DFT results

crystal & symmetry & case & theory & result \\
\hline
Sn5Mg & P-62m, hexagonal & +0.75% uniaxial strain along [0001] & r²SCAN & near-Fermi-level density of states (DOS, window half-width ≈ 0.2 eV) 0.479 states/eV per atom; elastic strain energy 0.351 meV atom⁻¹; uniaxial stress (tension positive) 0.549 GPa \\
Al4P2BiSb & P-4m2, tetragonal & - & r²SCAN & D_calc 4.125 g/cm^3; mean NN distance 2.491 Å; cell length a 4.137 Å; length of lattice vector c 11.78 Å; average distance from the Al site to its first coordination shell 2.500 Å \\
SnSrSeO6 & P312, trigonal & on the lattice of SrSnTeO6 & GGA-PBEsol & theoretical band gap 1.80 eV \\
AgPdLu2 & P4/mmm, tetragonal & - & GGA-PBEsol & cell volume per atom 20.5 A^3/atom \\